According to PET-OMAD-S (machine-learned potential), RuNiGe4 in R-3m (+1% biaxial strain in the (10-10) plane) has a total energy per atom referenced to zero strain of 0.973 meV per atom and an average in-plane normal stress (+ tensile, − compressive) of 1.022 GPa.
At the PBEsol level, B1 ZnO (-1.6% biaxial strain in the (001) plane) shows a total energy per atom referenced to zero strain of 4.061 meV per atom and an average in-plane normal stress (+ tensile, − compressive) of -4.194 GPa.
According to PET-OMAD-S (machine-learned potential), HfZr3 in #194 (+0.8% biaxial strain in the (0001) plane) has a total energy per atom referenced to zero strain of 1.307 meV per atom and an average in-plane normal stress (+ tensile, − compressive) of 1.188 GPa.
According to PET-MAD-S 1.6 (machine-learned potential), Pd3Nb2Se8 in #55 (+2% biaxial strain in the (001) plane) has a total energy per atom referenced to zero strain of 2.325 meV per atom and an average in-plane normal stress (+ tensile, − compressive) of 0.860 GPa.
At the PET-OMAD-S (machine-learned potential) level, Na2SnWO6 in R-3 (+1.5% biaxial strain in the (0001) plane, other dimensions held) shows a total energy per atom referenced to zero strain of 5.398 meV per atom and an average in-plane normal stress (+ tensile, − compressive) of 4.649 GPa.
According to PBEsol, a sheet of SnPtS4 (+2% biaxial strain in its plane) has a total energy per atom referenced to zero strain of 9.260 meV per atom and an average in-plane stress (tensile positive) of 1.887 N/m.
At the MACE-MPA-0 (machine-learned potential) level, CoF3 in #167 (+1.8% shear strain between [11-20] and [0001]) shows a total energy per atom referenced to zero strain of 0.599 meV per atom and a shearing stress (τ) of 0.784 GPa.
According to MACE-MPA-0 (machine-learned potential), GaSn11 in #8 (-2.4% biaxial strain in the (001) plane) has a total energy per atom referenced to zero strain of 7.913 meV per atom and an average in-plane normal stress (+ tensile, − compressive) of -1.978 GPa.
At the PBE level, InAlPAs in #160 (+4.5% shear strain between [1-100] and [0001]) shows a total energy per atom referenced to zero strain of 4.607 meV per atom and a shearing stress (τ) of 1.304 GPa.
At the PET-OMAD-S (machine-learned potential) level, RuFe3C4 in R3 (-2.25% biaxial strain in the (11-20) plane) shows a total energy per atom referenced to zero strain of 13.79 meV per atom and an average in-plane normal stress (+ tensile, − compressive) of -11.66 GPa.
According to PBE+D3(BJ), cubic Cs3Sb in Fm-3m (+1.6% biaxial strain in the (110) plane) has a total energy per atom referenced to zero strain of 1.910 meV per atom and an average in-plane normal stress (+ tensile, − compressive) of 0.376 GPa.
At the PBE level, CuGaSTe in #24 (-1.6% biaxial strain in the (010) plane) shows a total energy per atom referenced to zero strain of 2.869 meV per atom and an average in-plane normal stress (+ tensile, − compressive) of -1.194 GPa.
According to PET-OMat-S+D3(BJ) (machine-learned potential), GaBP2 in #160 (-3% biaxial strain in the (0001) plane) has a total energy per atom referenced to zero strain of 19.42 meV per atom and an average in-plane normal stress (+ tensile, − compressive) of -7.116 GPa.
At the PET-OMAD-S (machine-learned potential) level, a two-dimensional (2D) nanosheet of SnO (-1% biaxial strain in its plane) (remark: doubtful: it relaxed to a cell whose proportions differ from the given one's by over 8%) shows a total energy per atom referenced to zero strain of 0.866 meV per atom and an average in-plane stress (tensile positive) of -0.437 N/m.
At the PBEsol level, Mg4ZrTiO8 in #12 (+4.5% uniaxial strain along [001]) shows a total energy per atom referenced to zero strain of 16.35 meV per atom and a uniaxial stress (+ tensile, − compressive) of 10.30 GPa.
At the PBEsol level, BaSrTi2O6 in #44 (+1.5% biaxial strain in the (001) plane, other dimensions held) shows a total energy per atom referenced to zero strain of 6.451 meV per atom and an average in-plane normal stress (+ tensile, − compressive) of 5.457 GPa.
At the revPBE+D3(BJ) level, Cs2O6IBr in #8 (-3% biaxial strain in the (001) plane) shows a total energy per atom referenced to zero strain of 4.108 meV per atom and an average in-plane normal stress (+ tensile, − compressive) of -1.134 GPa.
According to MACE-MPA-0 (machine-learned potential), WMo7 in #10 (+0.8% biaxial strain in the (100) plane) has a total energy per atom referenced to zero strain of 2.468 meV per atom and an average in-plane normal stress (+ tensile, − compressive) of 3.102 GPa.
According to AM05, Al2NP in #156 (+2% biaxial strain in the (0001) plane) has a total energy per atom referenced to zero strain of 8.198 meV per atom and an average in-plane normal stress (+ tensile, − compressive) of 4.311 GPa.
According to PET-OMat-S (machine-learned potential), Co4Cu3 in #156 (+3% shear strain between [1-100] and [11-20]) has a total energy per atom referenced to zero strain of 2.242 meV per atom and a shearing stress (τ) of 2.120 GPa.
According to vdW-DF-cx, MgZn3O4 in #38 (-0.8% uniaxial strain along [010]) has a total energy per atom referenced to zero strain of 0.212 meV per atom and a uniaxial stress (+ tensile, − compressive) of -0.689 GPa.
According to PET-OMAD-S (machine-learned potential), SnSi2CGe2 in Imm2 (-2.4% biaxial strain in the (010) plane) has a total energy per atom referenced to zero strain of 13.15 meV per atom and an average in-plane normal stress (+ tensile, − compressive) of -4.726 GPa.
At the MACE-MPA-0 (machine-learned potential) level, RuCo in #156 (-2% biaxial strain in the (0001) plane) shows a total energy per atom referenced to zero strain of 17.60 meV per atom and an average in-plane normal stress (+ tensile, − compressive) of -11.76 GPa.
At the PBEsol level, wurtzite MgO in #186 (+0.8% uniaxial strain along [0001]) shows a total energy per atom referenced to zero strain of 0.132 meV per atom and a uniaxial stress (+ tensile, − compressive) of 0.401 GPa.